Computed values

| Compound | Symmetry | System | Functional | Result |
|---|---|---|---|---|
| Cu2Al | I4/mmm | - | a learned potential, which relaxed it where DFT didn't | equilibrium volume predicted by a machine-learned interatomic potential 12.45 Å^3/atom; formation energy of the structure optimised solely with a machine-learnt potential -0.197 eV/atom; MLIP hull distance at the MLIP-optimized geometry 5 meV atom⁻¹ |
| SrHgO₂ | R3̄m, no. 166 | hydrogen interstitial | the study of a defect (r2SCAN+rVV10, against HSE06's band edges) | mid-gap defect formation energy in the most favourable chemical-potential limit 1.27 eV |
| NdCoSi₂ | Cmcm, no. 63 | - | r²SCAN | formation enthalpy -0.71 eV/atom |
| LiTa2O6 | Cmmm | - | r²SCAN | density 7.09 g/cm³; cohesive energy of the solid 6.54 eV/atom |
| NaLuO₂ | R3̄m, no. 166 | (101̄4) face | r²SCAN | surface energy σ 0.89 J m⁻² |
| Pt₂PbSn | P6̄m2, no. 187 | (101̄0) face | RPBE | RPBE adsorption energy of C 3.76 eV; RPBE adsorption energy of CH₃ 0.73 eV; RPBE adsorption energy of C relative to that of CH₃ 3.03 eV |
| Ir₂Ga₂B | Immm, no. 71 | (100) face | RPBE | RPBE adsorption energy of H -0.23 eV; RPBE adsorption energy of S -1.00 eV; DFT-RPBE ΔΔE_ads(H − S) 0.77 eV |
| TlPb₂BrCl₆ | C2/m, no. 12 | - | r2SCAN+rVV10 | computed E_gap 1.69 eV |
| Li3OCl | Pm-3m | - | optB86b-vdW | formation enthalpy -1.97 eV/atom |
| LaRu₂B₂ | Fddd, no. 70 | - | r²SCAN | cell volume per atom 15.1 Å^3/atom |
| Cs₃B₂C₆ | R3̄m, no. 166 | (0001) face | r2SCAN+rVV10 | surface energy σ 0.09 J m⁻² |
| K₄SiO₄ | P4₂/nmc, no. 137 | - | r²SCAN | density 2.74 g/cm³; cohesive energy of the solid 4.35 eV/atom |